{"formula": "Ta4Si", "sg": "P-1, #2", "xc": "DFT-r2SCAN", "density ρ [g/cc]": 14.54, "E_hull (compound itself excluded from the hull) [meV/atom]": 62, "cohesive energy per atom [eV per atom]": 7.62, "DOS(EF) [per eV per atom]": 0.61}
{"formula": "MgTi4Mn2", "sg": "R-3m, #166", "xc": "DFT-r2SCAN", "density ρ [g/cc]": 4.50, "E_hull (compound itself excluded from the hull) [meV/atom]": 79, "cohesive energy per atom [eV per atom]": 3.84, "DOS(EF) [per eV per atom]": 0.76}